Calculated properties

crystal	symmetry	case	method	result
Cu3Ni	R-3m	-	HSE12s	mean atomic volume 11.7 Å3/atom
Mg2HgZn2Te5	R3m	under +2.25% shear between [0001] and [11-20]	HSE06	lowest optical-branch frequency at the BZ center (negative for an imaginary mode) 19.02 cm^-1
LiNCO	Cmcm	-	evGW0@r2SCAN	calculated E_g^dir 8.519 eV
Mo4InGeC2	P-6m2	-	HSE06	density of states within about 0.2 eV of the Fermi energy 0.411 states/eV per atom
Sn2AsPS6	R3	-	r2SCAN+rVV10	ΔH_f -0.33 eV per atom
TiNi2Pb	Fm-3m	-	HSE06	elastic constant C44 64.89 GPa; isotropic Poisson ratio (VRH) 0.382
Sr2NaLaIr	P4/mmm	-	AM05	density of states within about 0.2 eV of the Fermi energy 0.608 states/eV per atom
InGaAlVAs4	Pm	+1.6% axial strain in the [100] direction	HSE06	maximum local spin moment 1.984 Bohr magnetons; strain-induced change in total energy 1.659 meV per atom; stress along the uniaxial loading direction (positive for tension) 1.367 GPa
Ta3Mo5	P-4m2	-	HSE06	density of states within about 0.2 eV of the Fermi energy 0.416 states/eV per atom
TiVAl2	I4/mmm	-	PBEsol	ΔH_f -0.31 eV per atom
BeCdGe2P4	I-4	-	LDA	calculated E_g^dir 1.151 eV
Hf2GaC	R-3m	-	mBEEF	calculated E_gap 0.00 eV